DFT results

A C_{i}^{0} center in CrSiTe3 (R-3) (30-atom supercell, elemental reference states) was studied in r²SCAN (remark: doubtful: it includes the strain energy of another functional's geometry), where its defect formation energy equals 3.39 eV.

Within r²SCAN+D3(BJ), an ultrathin sheet of 3R-WS2 (3L) is found to have a cleaving energy of 0.48 J/m^2.

A v_{K}^{0} center in K2SnO3 (Pnma) (cell size N_atoms = 24) was studied in GGA-PBEsol, where its total spin magnetic moment of the cell equals 0.999 μB and its maximum spin magnetic moment on a single atom equals 0.247 μB.

A (11-20) slab of ordered Ta0.5Nb0.5C (P-6m2) (9.1 Å thin film) was studied in RPBE, where its D(E) averaged from about 0.2 eV below to about 0.2 eV above E_F equals 0.554 states/eV per atom.

Within PET-OMAD-S (machine-learned potential), ordered AlAs0.5Sb0.5 (R3m) is found to have a volume of 25.9 Å³ per atom.

Within r²SCAN, a (010) slab of WMo2C3 (Cm) (4.3 Å thin film) is found to have a D(E) averaged from about 0.2 eV below to about 0.2 eV above E_F of 0.628 states/eV per atom.

A (11-20) slab of CuPt-type Ga0.5In0.5As (4.2 Å thin film) was studied in r²SCAN+D3(BJ), where its electron affinity (EA) equals 3.52 eV.

A N_{S} center (site 2 of 3) in TaPtS3Se (P3m1) (substitution level 1/12) was studied in PBE+D3(BJ), where its unit-cell edge length a equals 3.446 Å, its unit cell dimension c equals 10.90 Å, its average bond length at the dopant site (3 nearest neighbors) equals 2.111 Å and its change in average atomic volume equals -2.478 %.

A (100) slab of TiPdSi2 (P21/m) (9.7 Å thin film) was studied in GGA-PBE (remark: doubtful: it includes the strain energy of another functional's geometry), where its γ_surf equals 1.24 J/m^2.

InGaSbAs (P3m1) was studied in CHGNet 0.3.0 (machine-learned potential), where its volume equals 29.8 Å³ per atom.

A (10-10) slab of LiAgF2 (R-3m) (5.1 Å thin film) was studied in revPBE+D3(BJ) (remark: doubtful: it includes the strain energy of another functional's geometry), where its γ_surf equals 0.77 J/m^2.

A (100) slab of CoAg2Cu (Ama2) (6.5 Å thin film) was studied in GGA-PBEsol, where its γ_surf equals 1.29 J/m^2.